First-principles data

At the optB86b-vdW level, Bi1 I2 La1 O2 [#51] shows a net magnetic moment of 0.00 μB/atom.
According to DFT-r2SCAN, Na2TiF5 [P21/c] (remark: the magnetic order is undecided) has a net magnetic moment of 0.12 μB/atom.
According to DFT-r2SCAN, La2 N3 Ta1 [#71] has a net magnetic moment of 0.00 μB/atom.
According to DFT-r2SCAN, Fe1 Ga2 Mn1 [#139] has a net magnetic moment of 0.00 μB/atom.
According to DFT-HSE06, cubic SrTiO3 [Pm-3m] has a net magnetic moment of 0.00 μB/atom.
According to DFT-HSE06, Mg2 N4 Si1 Sn1 [#121] has a net magnetic moment of 0.00 μB/atom.
According to r2SCAN+rVV10, Hg1 Se4 Tb6 [#12] (remark: 4f moments left out) has a net magnetic moment of 0.00 μB/atom.
According to DFT-r2SCAN, CrRe2O8 [P-3m1] (remark: the magnetic order is undecided) has a net magnetic moment of 0.18 μB/atom.
At the DFT-r2SCAN level, Ge2 Mn2 Nd1 [#139] (remark: 4f moments left out) shows a net magnetic moment of 0.00 μB/atom. In the lab, Ge2 Mn2 Nd1 (I4/mmm) shows a saturation moment per atom of 1.2 μB (ThCr2Si2 type, powder, 4.2 K, at 20 kOe, Faraday method).
According to DFT-r2SCAN, UMn6Ge6 [P6/mmm] (remark: the magnetic order is undecided) has a net magnetic moment of 0.93 μB/atom.
According to DFT-r2SCAN, CaCu5-type ThIr5 has a net magnetic moment of 0.00 μB/atom.
According to DFT-HSE06, Ag2GaBS4 [I-4] has a net magnetic moment of 0.00 μB/atom.
According to DFT-HSE06, Cu16NbP15N32 [I-4] has a net magnetic moment of 0.00 μB/atom.
At the r2SCAN+U level, Ca2WO5 [P21/c] shows a net magnetic moment of 0.00 μB/atom.
According to DFT-r2SCAN, Al1 B1 Ta1 [#63] has a net magnetic moment of 0.00 μB/atom.
According to DFT-r2SCAN, Fe1 Mg1 Sn4 [#140] has a net magnetic moment of 0.00 μB/atom.
At the DFT-r2SCAN level, Al11 Au1 Mg17 [#8] shows a net magnetic moment of 0.00 μB/atom.
According to r2SCAN+rVV10, Br1 P1 S1 [#14] has a net magnetic moment of 0.00 μB/atom.
At the DFT-r2SCAN level, In1 Nb6 Ta1 [#200] shows a net magnetic moment of 0.00 μB/atom.
At the r2SCAN+U level, CdMnTeO6 [P312] (remark: the magnetic order is undecided) shows a net magnetic moment of 0.33 μB/atom.
According to DFT-r2SCAN, B6 Ca1 Co2 [#71] has a net magnetic moment of 0.00 μB/atom.
At the DFT-PBEsol level, C2 Hf1 Zr2 [#12] shows a net magnetic moment of 0.00 μB/atom.
According to DFT-r2SCAN, Fe3 In2 Mn4 [#2] has a net magnetic moment of 0.00 μB/atom.
According to r2SCAN+rVV10, LaPO4 (lanthanum orthophosphate) [#180] has a net magnetic moment of 0.00 μB/atom.